## gas-phase ion-pair formation e⁻ + SnH2(OMe)2 → SnH(OMe)2⁺ + H⁻ + e⁻
CCSD(T)//ωB97X-D3(BJ) results
remark: not checked against measurements
thermodynamic energy threshold E_thr at 0 K: 9.70 eV

## the gas-phase dissociative electron attachment e⁻ + SbH2(OMe) → SbH(OMe) + H⁻
ωB97M-V//ωB97X-D3(BJ) results
remark: not checked against measurements
thermodynamic energy threshold E_thr at 0 K: 1.96 eV

## gas-phase dissociative ionization e⁻ + AsMe2(NCO) → AsMe(NCO) + CH3⁺ + 2 e⁻
r2SCAN-D4//ωB97X-D3(BJ) results
remark: not checked against measurements
thermodynamic energy threshold E_thr at 0 K: 12.62 eV

## gas-phase dissociative ionization e⁻ + TeMeBr → TeMe⁺ + Br + 2 e⁻
ωB97M-V//ωB97X-D3(BJ) results
remark: not checked against measurements
thermodynamic energy threshold E_thr at 0 K: 10.42 eV